Computed values

AuSnY (P6$_3$mc) by r2SCAN+SOC => formation energy per atom -0.95 eV per atom
Cu$_2$GaS$_4$Tl (I$\bar{4}$) by WC => formation energy per atom -0.42 eV per atom
HfZrRu2Sb2 (P-4m2) by r2SCAN+SOC => formation energy per atom -0.63 eV per atom
PdPtSe$_3$Te$_3$Ti (R3) by optB88-vdW => formation energy per atom -0.51 eV per atom
BiBr$_6$CsMg (P312) by LDA => formation energy per atom -1.52 eV per atom
BiInO$_4$ (Cmmm) by r²SCAN => formation energy per atom -1.33 eV per atom
I$_6$Pb$_2$Zn (P$\bar{3}$1m) by PET-OMAD-S+D3(BJ) (machine-learned potential) => formation energy per atom -0.86 eV per atom
HfSeTe (C2/m) by r2SCAN+D3(BJ) => formation energy per atom -1.27 eV per atom